r2SCAN meta-GGA run on MgAu2 intermetallic in I4/mmm, #139 finished: density of states at the Fermi level with spin-orbit coupling = 0.30 per eV per atom
r2SCAN meta-GGA run on zirconium ruthenium platinum antimonide Zr2RuPtSb2 in I-42d, #122 finished: hole effective mass in the ab plane = 0.91 m_e, effective mass of holes in the c direction = 1.4 m_e